Simulation summary

1. oxygen interstitial near the heterointerface of an amorphous SiO2 film on amorphous InGaZnO4, 1.2 Å into the amorphous InGaZnO4 from interface 1, bonded to 1 In + 1 O at charge +2, bonded to 2 Ga + 1 In at charge -2: HSE (remark: one site in one model; the defect moves or rebonds away from this site; this method missed its lab check; includes rebonding) optical (vertical) transition level ε_opt(+1→0) with respect to the valence band maximum of amorphous InGaZnO4 3.19 eV, relaxation energy after the vertical transition from charge +1 to 0 1.92 eV, mass-weighted displacement ΔQ between charge states +1 and 0 21.0 amu^½ Å